Computed values

formula	space group	case	functional	result
AsNb4Ni	P4/mcc, tetragonal	neutral As vacancy, calculated in a cell of 24 atoms	OFR2	DOS near E_F (about ±0.4 eV) 1.027 states/eV per atom
Ba3Sr	Cmcm	(001) surface, 3.4 Å film	r²SCAN	surface energy σ 0.4 J m⁻²
K2NiF4-type Ca2O4Si	I4/mmm, tetragonal	(100)-oriented surface, 3.6 Å thick film	r²SCAN	calculated band gap E_g 3.4 eV
ScNb2Si2	P4/mbm	(100) surface, 10.3 Å film	r²SCAN+D3(BJ)-ATM	E_vac − E_F 3.9 eV
AlMnTe4	P2/m, monoclinic	atomically thin sheet, number of layers: 2	r²SCAN+rVV10	spin polarization near E_F 6.12 %; maximum local spin moment 3.485 Bohr magnetons
AuCoCu4Sn6	P-3m1, trigonal	(10-10)-oriented surface, 7.1 Å thick film	HSE06	calculated band gap E_g 0.0 eV
BiCaNa3Sb2Sr2	Amm2, orthorhombic	(010)-oriented surface, 7.0 Å thick film	HISS	conduction band minimum below the vacuum level 2.4 eV
Na2HgSnSe4	I-4	(100) surface, 13.5 Å film	PBEsol	ionization potential 5.6 eV